{"formula": "O vacancy in the vicinity of the a-InGaZnO4/a-Al2O3 interface", "case": "2.5 Å into the amorphous InGaZnO4 from interface 2, total charge +2, reaction: H in the O vacancy + H on a nearby anion → the vacancy + H2", "xc": "r2SCAN + transition-state theory with a kT/h prefactor", "remark": "one path at one site in one model; an end point may not be fully relaxed; not checked against measurements", "log10 kr (s⁻¹, ZPE-corrected, T = 125 °C)": 2.5, "log10 kr (s⁻¹, ZPE-corrected, T = 400 °C)": 7.0}
{"formula": "a-Al2O3 with a surface OH coverage of 7.2 per nm²", "case": "bis(ethylcyclopentadienyl)ruthenium adsorbed on a full inhibitor layer of bis(dimethylamino)dimethylsilane (bound by SiMe2(NMe2)2 + H* → SiC4H12N* + C2H7N; 1.8 per nm²), supercell area 1.11 nm², p_gas = 10 Pa", "xc": "transition-state theory on rev-vdW-DF2//r2SCAN+rVV10", "remark": "not checked against measurements; one patch of a glass that a learned potential made; the slab has a lower form; with estimated vibrations", "log10 θeq of the intact molecule at 250 °C, neglecting reactions": -8.9}
{"formula": "dissociation of adsorbed SiH2Cl into SiHCl* and H* on Si-terminated CoSi2(111)", "xc": "optB88-vdW//rev-vdW-DF2", "remark": "not checked against measurements", "ΔE of reaction with adsorbates at infinite separation [eV]": -0.22}
{"formula": "amorphous In-Zn oxide (In:Zn = 5:1)", "case": "In atom (neighbours O at 2.10, 2.15, 2.16, 2.26 and 2.50 Å; H at 2.10 Å; nearest metal Zn at 3.22 Å; 2.1 Å from the defect) at an O vacancy holding two H (charge +1; as two H on metals; the missing O was bonded to 4 In and 1 Zn; nearest metals Zn at 1.9 Å, In at 2.4 Å, In at 2.6 Å, In at 2.8 Å and In at 2.8 Å)", "xc": "r2SCAN meta-GGA", "remark": "a learned potential made the glass; the structure isn't a minimum in HSE06; this method's Ga and In couplings were 30 to 70% too small in two measured radicals; the isotropic part lacks core polarization; this form is never the stable one in HSE06", "¹¹⁵In isotropic hyperfine coupling constant [MHz]": -146, "smallest-magnitude principal value of the ¹¹⁵In hyperfine tensor [MHz]": -115, "¹¹⁵In hyperfine coupling tensor principal component (intermediate in magnitude) [MHz]": -157, "principal value of A(¹¹⁵In) with the largest magnitude [MHz]": -164}